MgCdPb2Sb4 (I-4)
functional: PBEsol
lowest optical-branch frequency at the BZ center (negative for an imaginary mode): 25.82 1/cm

Ga3AsBi2 (I-4m2), on the lattice of Ga3AsSb2
functional: PBEsol+D3(BJ)
average DOS within approximately ±0.2 eV of the Fermi level: 0.055 states/eV per atom